compound	case	theory	remark	result
a-In–Ga–Zn–O with cation ratio In:Ga:Zn = 2:1:2	O atom (of a hydroxyl; neighbours In at 2.06 Å (which has 6 O), In at 2.12 Å (6 O); H at 0.999 Å; 1.0 Å from the defect) at interstitial H (charge -1; as a hydroxyl; nearest metals Zn at 2.6 Å, In at 2.6 Å, In at 2.9 Å, In at 2.9 Å and In at 3.0 Å)	r²SCAN ΔSCF	a learned potential made the glass; it may ionize in a larger cell; metals trap two of the electrons, and in HSE06 such forms are almost never as stable as charge +1; without the cell's charged background, about 0.2 eV higher per unit of positive charge	O 1s chemical shift in binding energy, referenced to the average of all O sites in the defect-free film 0.12 eV
indium gallium oxide (amorphous, 2 In per 1 Ga)	In atom (bonded to 6 O; 3.48 Å from the defect) at an O vacancy (charge +2; the missing O was bonded to 2 In and 1 Ga; nearest metals In at 2.0 Å, In at 2.1 Å, Ga at 2.4 Å, In at 2.9 Å and Ga at 3.4 Å)	DFT (r2SCAN)	not checked against measurements; a learned potential made the glass; includes a lasting rearrangement of the glass; without the cell's charged background, about 0.2 eV higher per unit of positive charge; with the core hole its sign may differ	In 1s BE shift (initial state only) vs. mean In BE of the defect-free film -0.36 eV; initial-state ΔBE(In 1s) vs. the same atom without the defect -0.32 eV
anatase (TiO2)	Mg_Ti–H_i, charge 0, spin 1/2, about Cs symmetry, nucleus: Ti with 6 O at 1.84 to 2.06 Å, 2.06 Å from the atom with the most spin, the lower in isotropic coupling's size of 2 such	hybrid DFT (HSE06)	this charge is never the stable one	smallest-magnitude principal value of the ⁴⁷Ti hyperfine tensor 2.98 MHz; intermediate-magnitude principal value of the ⁴⁷Ti hyperfine tensor 3.48 MHz; ⁴⁷Ti principal hyperfine coupling constant (largest in magnitude) 3.60 MHz; core correction A_1c to the isotropic ⁴⁷Ti HFCC -1.16 MHz
AbbA BcA-stacked SnSSe/GaSe heterobilayer with SnSSe on top (S-Sn-Se from the bottom)	stacking sequence read from the bottom up, capital letters denote anions, lattice-matched by strain	HSE06 on r²SCAN+rVV10 geometries	not checked against measurements	computed energy band gap 1.11 eV